1. tetragonal ScCa2SbO6 (No. 123): MS2 electron band mass 0.37 m_0
2. orthorhombic InB3N4 (No. 38), ε_biax = +1.5% in the (010) plane, all other strains zero: mTASK electron band mass 0.37 m_0
3. triclinic C4Br4S3 (No. 2), -0.75% equibiaxial strain in (010): r2SCAN+D3(BJ)-ATM electron band mass 1.43 m_0
4. HfO2 (Pmn21), +3.38% shear strain between [100] and [010]: r²SCAN electron band mass 1.07 m_0
5. monoclinic ZrO2 (No. 14), [100]–[010] shear strain: +2.25%: HSE electron band mass 1.58 m_0
6. orthorhombic HfGeO4 (No. 59), using the HfTiO4 cell parameters: r²SCAN electron band mass 0.28 m_0
7. Pb2ZnSn3S6 (C2/m): GGA-PBEsol (remark: doubtful: the gap is so narrow that the bands may be inverted) electron band mass 0.14 m_0
8. rhombohedral CS14 (No. 166), pressure: 3 GPa: mBEEF (remark: doubtful) electron band mass 2.05 m_0
9. monoclinic TaLuN2O (No. 14), using the LaTaN2O cell parameters: r²SCAN electron band mass 0.61 m_0
10. Sc3In2Ga2N7 (R3m): GGA-PBEsol electron band mass 0.48 m_0
11. rhombohedral PtRuSr8O12 (No. 148): r²SCAN (remark: doubtful) electron band mass 3.75 m_0
12. GaAl4As4Sb (Imm2), +1.5% biaxial strain in the (001) plane, other dimensions held: r²SCAN electron band mass 0.14 m_0
13. tetragonal Na4SeO5 (No. 79), using the Na4TeO5 cell parameters: HSE electron band mass 0.50 m_0
14. tetragonal TlNa2SbO4 (No. 121): MS1 electron band mass 0.89 m_0
15. orthorhombic Be2Mg3Se4Te (No. 44): GGA-PBEsol electron band mass 0.41 m_0
16. Ca3Mg6BiSb2As3 (P31m): HSE (remark: doubtful) electron band mass 0.33 m_0